Crystal & Space group & Case & Theory & Remark & Result \\
\hline
Si(110) surface with its remaining dangling bonds terminated by H & - & reaction SiCl4(g) → SiCl3* + Cl* (dissociative adsorption) at two top atoms that face each other across a trough (bare Si and bare Si), periodic surface cell, 1.25 nm² & transition-state theory on rev-vdW-DF2//r2SCAN+rVV10 & r2SCAN+rVV10 missed its lab check on barriers & log10(rate/s⁻¹) per free site from the gas at 1 Torr, 400 °C 0.9; log10(rate/s⁻¹) per free site from the gas at 1 Torr, 600 °C 1.2; log10(rate/s⁻¹) per free site from the gas at 1 Torr, 800 °C 1.5; log10(rate/s⁻¹) per free site from the gas at 1 Torr, 1000 °C 1.7; lg(k/s⁻¹), adsorbed state → TS, at 400 °C 9.6; lg(k/s⁻¹), adsorbed state → TS, at 600 °C 10.3 \\
amorphous In-Ga-Zn-O (In:Ga:Zn = 2:1:3) & - & Zn atom (bonded to 3 O; to 4 O without the defect; 1.48 Å from the defect) at an O vacancy (charge 0; the missing O was bonded to 1 Ga and 2 Zn; nearest metals Ga at 1.4 Å, Zn at 1.5 Å, Zn at 2.1 Å, Zn at 3.1 Å and In at 3.5 Å) & r²SCAN & not checked against measurements; a learned potential made the glass; with the core hole its sign may differ & Zn 1s XPS binding energy shift (initial-state approximation) referenced to the mean of all Zn sites in the defect-free film 0.55 eV; initial-state ΔBE(Zn 1s) vs. the same atom without the defect 0.93 eV \\
sinoite (Si2ON2) & - & Ir-for-Si substitution, Δμ_i = 0 for all elements, relative to the elemental phases & HSE & a hybrid suits this metal reservoir poorly; not checked against measurements & thermodynamically stable charge state at E_F = E_VBM + E_g/2 -1 e \\
gas-phase silyl group transfer between RhCl3 and SiHCl3 producing Rh(SiCl3)Cl2 and HCl & - & - & r2SCAN-D4//ωB97X-D3(BJ) & not checked against measurements; a ground state's spin is unsure & ΔH_rxn at 298 K -75.8 kJ mol⁻¹ \\
amorphous In-Ga-Zn-O (In:Ga:Zn = 1:3:2) & - & O atom (bonded to 1 In, 2 Ga and 1 Zn; 2.70 Å from the defect) at an O vacancy holding two H (charge 0; as two H on metals; the missing O was bonded to 1 Ga and 3 Zn; nearest metals Zn at 1.7 Å, Zn at 2.0 Å, Ga at 2.3 Å, Zn at 2.9 Å and Ga at 3.2 Å) & r²SCAN & such values missed their lab check; a learned potential made the glass & ¹⁷O quadrupole coupling C_Q (eQV_zz/h) 2.72 MHz; quadrupolar asymmetry parameter η_Q 0.49 \\
potassium- and Nb-codoped perovskite CaTiO3 (2 K for Ca, 2 Nb for Ti, 8 f.u.) & - & stress-free SQS, single configuration, sp. gr. Cc, pseudocubic c ≥ b ≥ a & PBEsol on r2SCAN+rVV10 geometries & not checked against measurements & mean Born dynamical charge of oxygen in the a direction -3.08 e; mean O BEC along b -3.08 e; mean Z*_cc(O) -2.79 e \\
amorphous In-Ga-Zn oxide (In:Ga:Zn = 4:1:1) & - & O atom (bonded to 3 In and 1 Ga; 2.98 Å from the defect) at interstitial H (charge -1; as a hydroxyl; nearest metals In at 2.5 Å, In at 2.5 Å, Zn at 2.5 Å, In at 2.8 Å and In at 3.0 Å) & r²SCAN & such values missed their lab check; a learned potential made the glass; metals trap two of the electrons, and in HSE06 such forms are almost never as stable as charge +1; includes a lasting rearrangement of the glass & ¹⁷O quadrupole coupling C_Q (eQV_zz/h) -2.26 MHz; quadrupolar asymmetry parameter η_Q 0.47 \\
3C-SiC & F-43m & Co on Si's site, 3C polytype, charge -1, spin 2, about D2d symmetry, nucleus: C with 3 Si at 1.85 Å and 1 Co at 1.99 Å, 1.99 Å from the atom with the most spin, mean of 4 alike & PBEsol on HSE06 geometries & not a gapped ground state in this method & A_iso(¹³C) 3.97 MHz; dipolar part of the ¹³C hyperfine interaction, (A∥ − A_iso)/2 3.80 MHz; net unpaired spin inside the atomic Voronoi polyhedron 0.206 electrons \\
Mo_i in amorphous Sc2O3 & - & q = +2, midgap Fermi level, mean over the most stable site in each supercell & HSE06 on r2SCAN geometries & not checked against measurements; a learned potential made the glass; charge or spin leaves the guest in some cells & solution energy (atomic Mo reference) -4.43 eV \\
gas-phase oxidative addition Cu(hfac) + SiH2Cl2 → Cu(SiH2Cl)(hfac)Cl & - & hfac: hexafluoroacetylacetonate & transition-state theory with Eckart tunneling on ωB97M-V//ωB97X-D3(BJ) & this method missed its lab check on rates; needs a change of spin, so may be far slower; may be far slower at low pressure; a path in another spin may be far faster & log10 of the per-collision reaction probability at 100 °C for the triplet pathway in the high-pressure limit -32.1; log10 of the per-collision reaction probability at 200 °C for the triplet pathway in the high-pressure limit -26.3; log10 of the per-collision reaction probability at 300 °C for the triplet pathway in the high-pressure limit -22.6; log10 of the per-collision reaction probability at 400 °C for the triplet pathway in the high-pressure limit -19.9 \\
Ti diffusion along the Σ5(210)[001] STGB in fcc Cu & - & - & RPBE & the same calculation in r2SCAN missed its lab check & vacancy-mediated migration barrier of substitutional Ti on Cu sites along [001], as an Ti–vacancy pair 0.80 eV; titanium interstitial or interstitialcy migration barrier in the [001] direction 1.21 eV; titanium interstitial or interstitialcy migration barrier in the [1-20] direction 1.21 eV \\
LaLuO3 perovskite & - & biaxially strained (111) film, ε = -2%, space group P21/c, pseudo-cubic frame with a ≤ b ≤ c & GGA-PBEsol & not checked against measurements & a-axis length 4.082 angstrom; lattice parameter b 4.130 angstrom; unit-cell dimension c 4.130 angstrom; cell volume divided by the number of formula units 69.53 Å³; average M–X–M angle between connected octahedra 142.4 °; largest absolute difference between a cell angle and 90° 2.1 ° \\
gaseous AsF2Br & - & name: bromodifluoroarsine & binary-encounter-Bethe (BEB) theory on G0W0 levels//ωB97X-D3(BJ) & this method missed its lab check & peak electron-impact total ionization cross section (TICS) 9.33 Å² \\
rearranged clean β-Si3N4(0001) + 5.3 Cl(ads) per nm² & - & reaction 1/2 Cl2(g) → Cl(surface), 1.50 nm^2 surface supercell & HSE06//r2SCAN+rVV10 & not checked against measurements; a rebuilt layer, which a real surface needn't reach; its edge-sharing tetrahedra may be unusually reactive & ΔE_r averaged over coverage from 0 to this value -2.14 eV; mean ΔE_rxn from 4.0 nm⁻² up to this coverage -1.82 eV \\
HfZrO4 & Pc, no. 7 & complex formed by a vacant O site and an Y-for-Zr substitution, on the O sublattice with 1 Hf and 2 Zr neighbours, average bond length 2.11 Å, total magnetization 0 μB for q = -1 and 1 μB for q = -2, in a metastable structure at q = -1 & HSE & one charge is never the lowest (negative U); the pair isn't bound at some charges; the host also self-traps holes; such values missed their lab check & emission FWHM at 0 K for hole capture in charge state -2 0.49 eV \\
cubic In2O3 & - & Ir-for-In substitution, charge +3, spin 3/2, on the In site with 6 O at a mean 2.18 Å, about S6 symmetry, nucleus: O with 4 In at 2.09 to 2.29 Å, 4.02 Å from the atom with the most spin, mean of 6 alike & HSE & - & Fermi contact hyperfine coupling a_iso of ¹⁷O -2.45 MHz; axial component of the ¹⁷O hyperfine tensor, (A∥ − A_iso)/2 -1.23 MHz; eQV_zz/h at the ¹⁷O nucleus -1.78 MHz; electric field gradient asymmetry parameter 0.28; net unpaired spin inside the atomic Voronoi polyhedron 0.036 electrons; s-projected spin magnetization within the atom's PAW sphere 0.001 electrons \\
rutile GeO2 & - & Ag hopping between interstitial positions, path: the lowest for long-range travel along one line, charge +2 & GGA-PBEsol & the supercell may bias an open shell's anisotropy; not checked against measurements & minimum eigenvalue of ΔP_ij = P_ij(saddle) − ⟨P_ij(ground state)⟩, averaged over orientations, P being the elastic dipole tensor (positive for expansion) -1.8 eV; middle principal value of the elastic dipole difference between the transition state and the orientational average of the ground state, positive for expansion -0.7 eV; largest principal value of the saddle-point elastic dipole tensor relative to the orientationally averaged ground-state dipole tensor (positive for lattice expansion) -0.7 eV \\
N on As's site with added H near the interface of Al2O3 on As-terminated In0.5Ga0.5As(001) & - & 3.8 Å deep in In0.5Ga0.5As, interface 1, top As-terminated In0.5Ga0.5As(001)/Al2O3 interface & HISS & one site in one model; includes a wider rearrangement of the stack; not checked against measurements & H binding energy relative to the gas-phase atom (positive when bound, electron chemical potential at the In0.5Ga0.5As CBM) 2.78 eV \\
OH-terminated amorphous InGaZnO4 (6.9 OH nm⁻²) & - & loss peak (mostly the O-H stretch of hydrogen-bonded OH bonded to Ga and In; the higher in wavenumber of 2 such) in the infrared difference spectrum (after less before, reacting groups only, field normal to the surface, 20 cm-1 line width) of the step O-SiH2(NEt2)* + H2O → O-SiH2(OH)* + HNEt2 (earlier: SiH2(NEt2)2 binds at O-H and loses NEt2 as HNEt2), supercell cross-section 1.2 nm² & r2SCAN+rVV10 & not checked against measurements; one small patch, and a learned potential made the glass; the product may have lower forms & integrated IR intensity of a single line as high as the loss peak, per cell 11 km/mol \\
InAlP2 (P-4m2) with Mg on 3.12% of the In sites (3.4×10²⁰ cm⁻³) & - & ordered alloy, periodic array of neutral dopants, at the undoped r2SCAN lattice, no spin-orbit coupling & r²SCAN & the same calculation in HSE06 missed its lab check & calculated bandgap shift of the undoped host with the same number of holes and a uniform compensating background 0.014 eV; m*_opt (undoped host + jellium, same hole concentration) 0.590 m_e; unscreened plasma frequency ħω_p (undoped host, same hole density, compensating jellium) 0.892 eV \\
regular Si-Si bond with added H and F near the interface of SiO2 on Si(001) (model 3) & - & distance from interface 1 into the Si: 1.6 Å & TASK & one site in one model; shallow levels aren't counted; its depth differs with its charge & q for all E_F within the Si band gap 0.00 e \\
hexagonal TaB2 & P6/mmm, no. 191 & Ru hopping between interstitial positions & r²SCAN & not checked against measurements; the ideal crystal is unstable in this method & activation energy for migration within the (001) plane 4.01 eV; upper bound on the migration barrier for three-dimensional diffusion 4.20 eV; dissolution energy of Ru at the rate-limiting saddle point (reference: bulk ruthenium) 10.22 eV; ΔE (true interstitial − most stable form, on a host atom's site) 3.82 eV; E_m for the direct interstitial mechanism, solute never residing on a host site 0.19 eV \\
the reaction Ir(hfac)(CO)2* → Ir(hfac)(CO)* + CO* on Ir(111) precovered with 5.6 CO per nm² & - & 1.61 nm² cell, hfac: hexafluoroacetylacetonate & harmonic transition-state theory on RPBE//rev-vdW-DF2 & may be too fast, as any rise to the separated fragments isn't counted; the reactant is unbound in this method, so this means little & log₁₀ of the forward rate constant k_f (s⁻¹) at 200 °C 9.2; log₁₀ of the forward rate constant k_f (s⁻¹) at 300 °C 9.8; log₁₀ of the forward rate constant k_f (s⁻¹) at 400 °C 10.3 \\
amorphous gallium zinc oxide with an atomic Ga:Zn ratio of 1:2 & - & O atom (bonded to 1 Ga and 2 Zn at 1.79 to 1.93 Å), sample 6, generated by quenching, no defect introduced & r2SCAN with semicore states & such values missed their lab check; a learned potential made the glass & ¹⁷O quadrupole coupling C_Q (eQV_zz/h) 4.62 MHz \\